Simulation summary

amorphous HfO2 with 6.7 OH per nm², reaction Hf(NMe2)4 → HfC8H24N4(H)* (in which the surface's O-H bond parts, with what it took from the surface in brackets; Hf(NMe2)4 = tetrakis(dimethylamido)hafnium) at a full inhibitor layer of butyltrihydroxysilane (bound by Si(nBu)(OH)3 + OH* → SiC4H11O3* + H2O; 4.2 per nm²), less one molecule per cell,, 1.19 nm² cell by rev-vdW-DF2//r2SCAN+rVV10 (remark: not checked against measurements; one patch of a glass that a learned potential made; the reference layer relaxed to a lower form) -> ΔE_r for forming the adsorbed products from the non-interacting reactants -1.38 eV